BEEF-vdW predicts that Mo4AlC2As [P-6m2] has a density of electronic states g(E) within roughly 0.2 eV on either side of the Fermi level of 0.676 states/eV per atom.
hybrid DFT (HSE06) predicts that CaPd2Ge2 [I4/mmm, tetragonal] has a density of electronic states g(E) within roughly 0.2 eV on either side of the Fermi level of 0.420 states/eV per atom.
optB88-vdW gives Zn3GaO4 [I-42m] a density of electronic states g(E) within roughly 0.2 eV on either side of the Fermi level of 0.101 states/eV per atom.
DFT (LDA) predicts that MgSc2Zr [P4/mmm] has a density of electronic states g(E) within roughly 0.2 eV on either side of the Fermi level of 1.165 states/eV per atom and an avg. Fermi velocity vF of 2.176 10⁵ m/s.
DFT (r2SCAN) predicts that BaCaZn2Ge2 [P-3m1, trigonal] has a density of electronic states g(E) within roughly 0.2 eV on either side of the Fermi level of 0.164 states/eV per atom, an intraband plasma frequency ωp (isotropic average) of 1.514 eV, an unscreened plasma energy in the basal plane of 1.751 eV, a ⟨ρλ⟩ (orientational average) of 86.78 10⁻¹⁶ Ω m² and a (ρλ)_ab of 67.54 10⁻¹⁶ Ω m².
rSCAN gives Pt2Ga2Al [P-3m1, trigonal] a density of electronic states g(E) within roughly 0.2 eV on either side of the Fermi level of 0.176 states/eV per atom.
HISS gives HfZr2Au [P4/mmm, tetragonal] a density of electronic states g(E) within roughly 0.2 eV on either side of the Fermi level of 0.481 states/eV per atom and an avg. Fermi velocity vF of 3.113 10⁵ m/s.
MGGAC gives MoGaO4 [Cmmm] a density of electronic states g(E) within roughly 0.2 eV on either side of the Fermi level of 0.167 states/eV per atom.